{"compound": "monoclinic Cu3Mn2In3Te8", "space_group": "#5", "method": "r2SCAN", "formation energy [eV per atom]": -0.4}